Calculations on a free-standing HfO2 slab (parent phase: tetragonal P42/nmc, orientation: (001), cation layers: 6) (top and bottom surfaces each with 2 H2O added per 25 Å², Miller indices of the 3.6 × 3.6 × 5.2 Å cell) with one-shot HSE06 on r2SCAN+rVV10 orbitals and geometries (remark: the same calculation in r2SCAN+rVV10 missed its lab check; the film left that phase as it relaxed, and what it became depends on the search) yield a ΔE_ads per H2O vs. the bare slab (exothermic if negative) of -1.364 eV.